Ga at the fcc Al Σ9 (221)[1-10] symmetric tilt GB, one impurity atom per 0.96 nm² by RPBE (remark: the same calculation in r2SCAN missed its lab check) => segregation energy from a substitutional site in bulk Al (negative if bound) (most stable site) -0.15 eV